DFT results

Within r²SCAN + SOC, hole-type charge carriers in calcium dicarbide-III is found to have a Seebeck coefficient (1e+18 cm⁻³ doping, 300 K) of 743 μV/K, a Seebeck coefficient (1e+19 cm⁻³ doping, 300 K) of 545 μV/K, a Seebeck coefficient (1e+20 cm⁻³ doping, 300 K) of 348 μV/K and a Seebeck coefficient (1e+21 cm⁻³ doping, 300 K) of 163 μV/K.
Conduction electrons in BaSrGeO₄ in No. 19 was studied in r²SCAN + SOC, where its Seebeck coefficient (1e+18 cm⁻³ doping, 600 K) equals -469 μV/K, its Seebeck coefficient (1e+19 cm⁻³ doping, 600 K) equals -275 μV/K and its Seebeck coefficient (1e+20 cm⁻³ doping, 600 K) equals -108 μV/K.